DFT results

At the ωB97M-V//ωB97X-D3(BJ) level, the gas-phase dissociation Rh(CO)(CNMe)⁺ → Rh(CO)⁺ + CNMe (CNMe: methyl isocyanide) (remark: not checked against measurements; unsure, as CCSD(T) disagrees; a ground state's spin is unsure) shows a dissociation energy at 0 K of 2.49 eV. At the ωB97M-V//ωB97X-D3(BJ) level, the gas-phase dissociation WO(OMe)⁻ → WO⁻ + OCH3 (remark: not checked against measurements; a ground state's spin is unsure) shows a dissociation energy at 0 K of 4.81 eV. At the ωB97M-V//ωB97X-D3(BJ) level, the gas-phase reaction COBr⁻ (weakly bound complex) → CBr⁻ + O (remark: not checked against measurements) shows a dissociation energy at 0 K of 9.71 eV. According to ωB97M-V//ωB97X-D3(BJ), gas-phase fragmentation of the PbOCl2⁻ anion to Cl⁻ and neutral PbOCl (remark: not checked against measurements) has a dissociation energy at 0 K of 2.05 eV. According to ωB97M-V//ωB97X-D3(BJ), the gas-phase dissociation Ru(chd)⁻ → Ru⁻ + chd (chd: 1,3-cyclohexadiene) (remark: not checked against measurements; an atom's spin-orbit lowering may be too small) has a dissociation energy at 0 K of 1.59 eV. According to ωB97M-V//ωB97X-D3(BJ), the dissociation of gas-phase SeOF⁺ into SeO⁺ and F (remark: not checked against measurements) has a dissociation energy at 0 K of 3.52 eV. According to ωB97M-V//ωB97X-D3(BJ), the gas-phase dissociation AlMe2(GeH3)⁻ → AlMe2 + GeH3⁻ (remark: not checked against measurements) has a dissociation energy at 0 K of 1.80 eV. At the ωB97M-V//ωB97X-D3(BJ) level, the gas-phase dissociation GaPhCl2⁺ → GaPhCl⁺ + Cl (remark: not checked against measurements) shows a dissociation energy at 0 K of 1.90 eV. According to ωB97M-V//ωB97X-D3(BJ), the gas-phase dissociation BCl2(acac)⁺ → BCl(acac) + Cl⁺ (acac: acetylacetonato) (remark: not checked against measurements) has a dissociation energy at 0 K of 7.09 eV. At the ωB97M-V//ωB97X-D3(BJ) level, the gas-phase dissociation SbH2(NEtMe)⁻ → SbH2 + NEtMe⁻ (remark: not checked against measurements; the ion is at best metastable) shows a dissociation energy at 0 K of 1.16 eV. At the ωB97M-V//ωB97X-D3(BJ) level, the gas-phase dissociation BOBr⁻ → BBr⁻ + O (remark: not checked against measurements) shows a dissociation energy at 0 K of 8.55 eV. According to ωB97M-V//ωB97X-D3(BJ), the dissociation of gaseous C3F3⁻ into CF2C⁻ and CF (parent molecule: trifluoropropargyl radical) (remark: not checked against measurements) has a dissociation energy at 0 K of 5.09 eV. According to ωB97M-V//ωB97X-D3(BJ), RuOCl⁻(g) → RuCl⁻(g) + O(g) (remark: not checked against measurements) has a dissociation energy at 0 K of 5.65 eV. According to ωB97M-V//ωB97X-D3(BJ), the reaction MoOClI⁺(g) → MoOCl(g) + I⁺(g) (remark: not checked against measurements; includes a large, rough spin-orbit shift) has a dissociation energy at 0 K of 4.23 eV. At the ωB97M-V//ωB97X-D3(BJ) level, TaCl(OH)⁻(g) → Ta(OH)⁻(g) + Cl(g) (remark: not checked against measurements; a ground state's spin is unsure) shows a dissociation energy at 0 K of 5.82 eV. According to ωB97M-V//ωB97X-D3(BJ), the gas-phase dissociation RhCp(CO)(PMe3)⁻ → RhCp(CO)⁻ + PMe3 (remark: not checked against measurements; the ion is at best metastable; a dipole-bound anion wouldn't show in this basis) has a dissociation energy at 0 K of 0.86 eV. At the ωB97M-V//ωB97X-D3(BJ) level, the gas-phase dissociation GeCl2(OtBu)⁺ → GeCl2 + OtBu⁺ (rearranged) (remark: not checked against measurements; the ion is at best metastable) shows a dissociation energy at 0 K of -0.18 eV. At the ωB97M-V//ωB97X-D3(BJ) level, the reaction AuCl(N2)⁺(g) → Au(N2)(g) + Cl⁺(g) (remark: not checked against measurements; a ligand is only loosely held, with no true bond) shows a dissociation energy at 0 K of 6.96 eV. At the ωB97M-V//ωB97X-D3(BJ) level, PHCl2⁻(g) → PHCl⁻(g) + Cl(g) (remark: not checked against measurements) shows a dissociation energy at 0 K of 3.17 eV. At the ωB97M-V//ωB97X-D3(BJ) level, the gas-phase dissociation AlHMe⁺ → AlMe + H⁺ (remark: not checked against measurements) shows a dissociation energy at 0 K of 8.84 eV. At the ωB97M-V//ωB97X-D3(BJ) level, the gas-phase dissociation BH2Ph⁺ → BHPh⁺ + H (remark: not checked against measurements) shows a dissociation energy at 0 K of 1.79 eV. According to ωB97M-V//ωB97X-D3(BJ), the gas-phase dissociation TiPhCl3⁻ → TiCl3 + Ph⁻ (remark: not checked against measurements) has a dissociation energy at 0 K of 4.03 eV. According to ωB97M-V//ωB97X-D3(BJ), GeFCl3⁻(g) → GeCl3⁻(g) + F(g) (remark: not checked against measurements) has a dissociation energy at 0 K of 3.10 eV. At the ωB97M-V//ωB97X-D3(BJ) level, the gas-phase dissociation MoCl5(NCO)⁻ → MoCl4(NCO)⁻ + Cl (remark: not checked against measurements; far from the other functionals) shows a dissociation energy at 0 K of 1.75 eV.